Formula; Symmetry; Case; Method; Remark; Result
bare Ru(0001); -; "surface Ru atom (bonded to 9 Ru, and to Mo of the adsorbate; level with the adsorbate-free surface's top heavy atom) beside the adsorbed product of the step MoCl4* → MoCl3* + Cl* (earlier: MoCl5 dissociates at its bond to Cl), coverage 0.99 per nm²"; r2SCAN ΔSCF on r2SCAN+rVV10 geometries; "its lab check passed, but had no case like this; the product may have lower forms"; "Ru 3d5/2 XPS peak position on a Fermi-referenced binding-energy scale calibrated with one measured line 280.04 eV; Ru 3d5/2 core-level shift with respect to the substrate line 0.05 eV; Ru 3d5/2 XPS shift due to initial-state effects, measured from the substrate's own peak -0.13 eV; final-state contribution to the Ru 3d5/2 core-level shift relative to the substrate peak 0.18 eV"
W (110), bare; -; "reaction SiH3(NiPr2) → SiH2(NiPr2)* + H* (SiH3(NiPr2) = (diisopropylamino)silane) at a full inhibitor layer of aniline (bound by aniline → C6H6N* + ½ H2; 2.0 per nm²), 1.48 nm² surface unit cell, gas-phase pressure of 10 Pa"; transition-state theory on r2SCAN+rVV10; "not checked against measurements; with estimated vibrations"; "log₁₀ of the Arrhenius prefactor for the surface reaction starting from the adsorbed state, in s⁻¹, at 250 °C 13.1; log10 of the rate constant from the adsorbed state in s⁻¹ at 250 °C 12.7"
gas-phase reaction SiCl3(OiPr) → SiCl2(OiPr) + Cl; -; -; ωB97M(2)//PBE0-D3(BJ); -; enthalpy of bond dissociation at 298 K 472.9 kJ/mol
SrSnO3 in its perovskite form; -; (110)-oriented film under -2% biaxial strain, Pnma phase; LDA; not checked against measurements; "strain energy with respect to the stress-free structure 42.4 meV per formula unit; avg. in-plane stress (tensile +, compressive −) -5.9 GPa"
surface reaction SiI3OC(CH3)(CHC(CH3)(O))(ads) → acac(ads) + SiI3(ads) on IrSi(011) with Si termination (lattice parameters b < a < c); -; acac: acetylacetonate; harmonic transition-state theory on RPBE//rev-vdW-DF2; "a lower, chelated state may have been missed; only an estimate, as no saddle converged; further bonds break past the saddle"; "lg(k_fwd/s⁻¹) at 200 °C 2.2; lg(k_fwd/s⁻¹) at 300 °C 4.0; lg(k_fwd/s⁻¹) at 400 °C 5.3"
vacancy-compensated Sr-doped HfO2 in the antipolar Pbca structure, 3.12% Sr on cation sites, 1.56% V_O on O sites; -; coherent with the (001) plane of the polar phase at -2% biaxial strain, in its own most stable orientation, one SQS supercell (Hf31SrO63); r2SCAN+rVV10; -; "V/N_cation 33.18 Å^3; average in-plane normal stress, (σ_1 + σ_2)/2, tension positive -0.2 GPa"
reactant complex of the gas-phase reaction MoO2Br2 + cyclo[NHSiH2NHSiH2] → MoO(cyclo[NSiH2NHSiH2])(OH)Br2; -; "singlet; second reactant: a molecular model of a silazane ring of two Si; surface modeled: silicon nitride"; PW6B95-D3(BJ)//ωB97X-D3(BJ); "not checked against measurements; a structure keeps a stray imaginary mode"; enthalpy change from the free reactants at 298 K -53.9 kJ/mol
rutile-phase TiO2 containing 1 Mg in place of Ti and 1 vacant O site per 8 formula units; -; lowest-energy configuration found, (001) film under +2% biaxial strain, space group Cm; r2SCAN+rVV10; not checked against measurements; "normalised weight w_O at the valence band edge 0.96; normalized projection of the CBM onto Ti atoms 0.94; normalized projection of the CBM onto O atoms 0.06"
gas-phase reaction AsMe2 → AsMe + Me; -; -; CCSD(T)//PBE0-D3(BJ); -; enthalpy of bond dissociation at 298 K 245.7 kJ/mol
the product complex of the gas-phase ligand exchange Cu(Me-amd) + Si2H6 → CuH + CH3NC(CH3)N(CH3)SiH2SiH3; -; "singlet; Me-amd: N,N'-dimethylacetamidinate"; ωB97X-D3(BJ); -; "S − S(separated reactants) at 298 K and 1 bar -178.2 J/(mol K); r(Cu-Si) for the shorter additional inter-reactant bond 2.60 angstrom; Mayer bond order of the shorter additional Cu-Si bond between the two reactants 0.15; copper–silicon interatomic distance (longer additional reactant–reactant bond) 2.79 angstrom; Cu-Si Mayer bond index for the longer of the additional bonds between the reactant fragments 0.15; Hirshfeld fragment charge (first reactant) 0.23 e"
isolated neutral Cr–Os atom pair; -; lowest-lying state found, unrestricted orbitals; scalar-relativistic MP2; "less sure, as one determinant describes the pair poorly; unlike r2SCAN's"; "N↑ − N↓ at 1.4 Å separation 0.00; N↑ − N↓ at 1.5 Å separation 0.00; N↑ − N↓ at 1.6 Å separation 0.00"
reaction cyclo[CH(Si)CHCHCHCH]* → (Cp)* + Si* on Si/Ti-terminated C54-TiSi2(131) (axes a < b < c); -; -; RPBE//rev-vdW-DF2; not checked against measurements; reaction energy for separately adsorbed reactants and products -0.96 eV
Si2N2O/Si(001) interface with a nearby nitrogen vacancy; -; 3-coordinated site (all Si) in amorphous Si2N2O, 3.2 Å away from interface 2; TASK; "one site in one model; the same calculation in HSE06 missed its lab check"; energy of the +1/-1 charge transition level above the valence-band maximum of silicon 0.69 eV
the gas-phase ligand exchange Ni(CH2CHCH2)2 + SiH2Cl2 → Ni(CH2CHCH2)Cl + SiH2ClCH2CHCH2; -; -; PBE0-D3(BJ)//ωB97X-D3(BJ); not checked against measurements; singlet TS enthalpy relative to isolated reactants (T = 298 K) 66.9 kJ/mol
gas-phase dissociative electron attachment e⁻ + PdCp(allyl) → PdCp + allyl⁻; -; -; PBE0-D3(BJ)//ωB97X-D3(BJ); "not checked against measurements; a structure keeps a stray imaginary mode"; E_th (thermochemical, 0 K) 2.53 eV
TiN; Fm-3m; Co_i center; r²SCAN; not checked against measurements; heat of solution of Co from bulk cobalt 6.16 eV